Within r2SCAN meta-GGA, oxygen vacancy near the interface of silicon (001) with SiO$_{2}$ (0.3 Å into the Si from interface 1) (remark: one site in one model; one charge is only metastable; includes a wider rearrangement of the stack; its rebonding leaves an atom further out short of a bond; the same calculation in HSE06 missed its lab check) is found to have a transition level above valence band of Si (+2/+1) of -0.21 eV and a transition level above valence band of Si (+2/0) of -1.58 eV.